crystal & space group & case & theory & remark & result \\
\hline
titanium mononitride (TiN) & No. 187 & (11$\bar{2}$0) face, 10.1 Å thick & PBE & - & DOS within ~0.2 eV of E$_F$ 0.653 states/eV per atom \\
NiFe$_5$ & No. 65 & (100) face, 6.0 Å thick & PBE & - & ⟨d$_{NN}$⟩ 2.447 Å; geometric slab thickness excluding atomic radii 4.031 Å; minimum nearest-neighbour distance 2.405 Å \\
Cr$_2$SbTe & No. 187 & - & HSE06 & - & maximum site-projected spin moment 3.672 μ_B \\
Laves phase Bi$_2$K & - & antimony substitutional on bismuth (Sb$_{Bi}$), 1-in-16 replacement & LDA & doubtful: the k-mesh, or the interpolation on it, may be too coarse & DOS within ~0.4 eV of E$_F$ 0.268 states/eV per atom \\